Calculated properties

thermal ALD of NiAl on Al/Ni-terminated NiAl(110) from Ni(CO)4, then AlI3, then H2, doses: 10 Pa for 2 s then 100 Pa for 10 s then 100 Pa for 10 s, with 5 s purges
functional: a mean-field microkinetic model on r2SCAN+rVV10//rev-vdW-DF2 (worse than guessing on published processes)
remark: this model missed its lab check; growth from the precursor alone may be false; the model has no sink for the precursor's carbon, so any that stays limits growth; unlimited, CVD-like growth from an endless supply of gas, off the film's composition, with solid C favoured
net growth per cycle of nickel at a deposition temperature of 100 °C: 4.0 atoms/nm²
net growth per cycle of nickel at a deposition temperature of 200 °C: 1400 atoms/nm²
net growth per cycle of nickel at a deposition temperature of 300 °C: 100000 atoms/nm²

thermal atomic layer deposition of nickel on Ni(111) from bis(cyclopentadienyl)nickel and then N2O, doses: 10 Pa for 2 s then 100 Pa for 10 s, with 5 s purges
functional: a mean-field microkinetic model on RPBE//rev-vdW-DF2 (worse than guessing on published processes)
remark: this model missed its lab check; the model has no sink for the precursor's carbon, so any that stays limits growth; no growth of Ni; that may be false, as this functional puts deposition too far uphill
net growth per cycle of nickel at a deposition temperature of 100 °C: 0.00 atoms/nm²
net growth per cycle of nickel at a deposition temperature of 200 °C: 0.00 atoms/nm²
net growth per cycle of nickel at a deposition temperature of 300 °C: 0.00 atoms/nm²
net growth per cycle of nickel at a deposition temperature of 400 °C: 0.00 atoms/nm²

thermal ALD of NiSi on Ni/Si-terminated NiSi(010) (axes b < a < c) from Ni(acac)2, then SiH4, then H2, doses: 10 Pa for 2 s then 100 Pa for 10 s then 100 Pa for 10 s, with 5 s purges, acac: acetylacetonate
functional: a mean-field microkinetic model on r2SCAN+rVV10//rev-vdW-DF2 (worse than guessing on published processes)
remark: this model missed its lab check; the precursor already loosens a ligand as it lands; the model has no sink for the precursor's carbon, so any that stays limits growth; saturation is unsure, as dense layers rebuild the surface; no growth of NiSi, with solid SiO2 favoured; that may be false, as this functional puts deposition too far uphill; not yet steady; a gap in growth may be false, as a full layer can jam in the model
net growth per cycle of nickel at a deposition temperature of 200 °C: 0.024 atoms/nm²
net growth per cycle of silicon at a deposition temperature of 200 °C: 0.048 atoms/nm²

NiSi2-on-NiSi2(111) thermal ALD (Si-terminated starting surface, NiCl2 pulse, then SiHCl3 pulse, then H2 pulse), doses: 10 Pa for 2 s then 100 Pa for 10 s then 100 Pa for 10 s, with 5 s purges
functional: a mean-field microkinetic model on RPBE//rev-vdW-DF2 (worse than guessing on published processes)
remark: this model missed its lab check; growth may be false or begin too cold, as the functionals may put it too far downhill; growth from the precursor alone may be false; some by-products' volatility is assumed; saturation is unsure, as dense layers rebuild the surface; no growth of NiSi2
net growth per cycle of nickel at a deposition temperature of 100 °C: 0.00 atoms/nm²
net growth per cycle of silicon at a deposition temperature of 100 °C: 0.00 atoms/nm²